Calculated properties

r2SCAN shifted to the HSE06 gap run on Ba₂Pu₂O₇ (space group #74) finished: refractive index at long wavelengths = 2.09, electronic permittivity = 4.37, refractive index at 589 nm = 2.17, birefringence at long wavelengths = 0.039, birefringence at 589 nm = 0.056, onset of direct absorption at 1 per μm = 2.81 eV
r2SCAN+rVV10 shifted to the HSE06 gap run on Rb₃Ca₂I₂Cl₅ (space group #139) finished: refractive index at long wavelengths = 1.70, electronic permittivity = 2.89, refractive index at 589 nm = 1.73, birefringence at long wavelengths = 0.021, birefringence at 589 nm = 0.024, Abbe number = 34
r2SCAN+rVV10 shifted to the HSE06 gap run on FrTl₂NbS₄ (space group #121) finished: refractive index at long wavelengths = 2.40, electronic permittivity = 5.74, refractive index at 589 nm = 2.57, birefringence at long wavelengths = 0.222, birefringence at 589 nm = 0.286, Abbe number = 10
r2SCAN shifted to the HSE06 gap run on Rb₆TeO₆ (space group #148) finished: refractive index at long wavelengths = 1.74, electronic permittivity = 3.01, refractive index at 589 nm = 1.78, birefringence at long wavelengths = 0.002, birefringence at 589 nm = 0.002, Abbe number = 22
r2SCAN+U shifted to the HSE06 gap run on kröhnkite-type Na₂Fe(SO₄)₂·2H₂O finished: refractive index at long wavelengths = 1.59, electronic permittivity = 2.54, refractive index at 589 nm = 1.61, birefringence at long wavelengths = 0.029, birefringence at 589 nm = 0.029, Abbe number = 69
r2SCAN+rVV10 shifted to the HSE06 gap run on Cs3RbAu2Bi2 (space group Pm) finished: refractive index at long wavelengths = 2.82, electronic permittivity = 7.96, refractive index at 589 nm = 3.91, birefringence at long wavelengths = 0.559, birefringence at 589 nm = 1.674, onset of direct absorption at 1 per μm = 1.70 eV
r2SCAN+rVV10 shifted to the HSE06 gap run on C₁₆H₁₂NiO₁₂ (space group #2) finished: refractive index at long wavelengths = 1.83, electronic permittivity = 3.33, refractive index at 589 nm = 1.88, birefringence at long wavelengths = 0.502, birefringence at 589 nm = 0.580, Abbe number = 19
r2SCAN+rVV10 shifted to the HSE06 gap run on Rb₃LiTh₂S₆ (space group #12) finished: refractive index at long wavelengths = 2.12, electronic permittivity = 4.49, refractive index at 589 nm = 2.21, birefringence at long wavelengths = 0.083, birefringence at 589 nm = 0.104, Abbe number = 16